* substitutional Sb on the Ta site in amorphous TaB2, mean over sites: RPBE on r²SCAN geometries (remark: not checked against measurements; a learned potential made the glass; only 2 sites gave a value; sites were chosen for an easy hop of the host's atom) activation energy of the vacancy hop relative to that of Ta itself (difference in barriers minus vacancy binding) -1.94 eV
* substitutional Re on the Ta site in amorphous Ni50Ta50, mean over sites: RPBE on r²SCAN geometries (remark: the same calculation in r2SCAN missed its lab check; a learned potential made the glass; only 2 sites gave a value; sites were chosen for an easy hop of the host's atom) activation energy of the vacancy hop relative to that of Ta itself (difference in barriers minus vacancy binding) 1.12 eV
* substitutional Cu on the Ta site in amorphous TaB2, mean over sites: PBEsol on r²SCAN geometries (remark: not checked against measurements; a learned potential made the glass; some hops end in hardly any well; some hops differ from the host atom's; only 2 sites gave a value; sites were chosen for an easy hop of the host's atom) activation energy of the vacancy hop relative to that of Ta itself (difference in barriers minus vacancy binding) -1.99 eV